- CrTaN2 (space group Cm), on the lattice of CrMoN2: HSE03 net magnetic moment μ 0.37 μB per atom
- VReS3Se (space group P3m1): PBE+D3(BJ) net magnetic moment μ 0.06 μB per atom
- Na4VF7 (space group P1): r2SCAN meta-GGA net magnetic moment μ 0.17 μB per atom
- Cu$_{2}$Cr$_{2}$PAs (space group P4mm): r2SCAN meta-GGA net magnetic moment μ 0.02 μB per atom
- Na$_{2}$FeO$_{3}$ (space group Cmc2$_{1}$), (001) in-plane biaxial strain of +1%, no out-of-plane cell relaxation: PW91 net magnetic moment μ 0.00 μB per atom
- Nb$_{2}$WVO$_{8}$ (space group C2/m), (100) in-plane biaxial strain of +1.6%, no out-of-plane cell relaxation: revPBE (remark: not the ground state) net magnetic moment μ 0.21 μB per atom
- AuNi2Sn (space group Fm-3m), on the lattice of PdNi2Sn: DFT (PBEsol) net magnetic moment μ 0.00 μB per atom
- Ti$_{2}$PdAg (space group Pmm2): DFT (PBEsol) (remark: doubtful) net magnetic moment μ 0.05 μB per atom
- Cu$_{2}$NiSe$_{3}$ (space group P-6m2), pressurized to 4.5 GPa: DFT (PBEsol) (remark: doubtful: the smearing may have much effect on the result) net magnetic moment μ 0.00 μB per atom
- Mn$_{2}$FeNi$_{9}$ (space group Cmmm): DFT (PBE) net magnetic moment μ 1.25 μB per atom
- Fe$_{3}$GaB (space group Pm-3m), opposite spins on successive (111) layers: WC net magnetic moment μ 0.00 μB per atom
- Mn$_{4}$HgGaO$_{7}$ (space group P6$_{3}$/mmc): PBE+U net magnetic moment μ 1.46 μB per atom
- Ti2WVO8 (space group Cmmm): HSE06 hybrid DFT (remark: not the ground state) net magnetic moment μ 0.25 μB per atom
- bcc Fe (space group Im-3m): DFT-LDA net magnetic moment μ 2.07 μB per atom [observed: saturation moment per atom 2.22 μB (bulk)]
- Cr$_{8}$Ag$_{5}$O$_{16}$ (space group P-1): PBE+U net magnetic moment μ 0.72 μB per atom
- CoCuAl$_{2}$ (space group P4/mmm), pressurized to 4 GPa: DFT (PBEsol) net magnetic moment μ 0.06 μB per atom
- NaLaFeTaO$_{6}$ (space group F-43m): r2SCAN meta-GGA net magnetic moment μ 0.50 μB per atom
- HfNi$_{3}$B$_{4}$ (space group P6$_{3}$/m): DFT (PBE) net magnetic moment μ 0.00 μB per atom
- MnCoPtNi (space group Pmmm), (001) in-plane biaxial strain of +4.5%: DFT-LDA net magnetic moment μ 1.05 μB per atom
- MnFeP$_{2}$O$_{6}$ (space group Cm), constrained to the MnFeAs$_{2}$O$_{6}$ lattice: DFT (PBE) net magnetic moment μ 0.87 μB per atom
- murdochite-type Ni$_{6}$MnO$_{8}$: DFT (PBEsol) (remark: not the ground state) net magnetic moment μ 0.82 μB per atom
- Pd$_{3}$Ni$_{3}$Mn$_{2}$N$_{2}$ (space group P4mm), +1.6% strain along the [001] axis, no transverse cell relaxation: DFT (PBE) net magnetic moment μ 1.01 μB per atom
- Co$_{2}$RuO$_{4}$ (space group Imma), uniaxial strain ε = -1% along [010]: DFT (PBE) net magnetic moment μ 0.38 μB per atom
- K$_{2}$Pb$_{2}$Cr$_{2}$O$_{7}$ (space group P-3): PBE+U net magnetic moment μ 0.00 μB per atom